DFT results

1. CaAlF5 (calcium pentafluoroaluminate) (P2_1/m): DFT (r2SCAN) total magnetic moment per atom 0.00 μB/atom